| Crystal | Space group | System | Method | Density of states within about 0.2 eV of the Fermi energy [states/eV per atom] |
|---|---|---|---|---|
| TiZrGe | Ima2, orthorhombic | same cell size and shape as TiNbGe | rev-vdW-DF2 | 0.543 |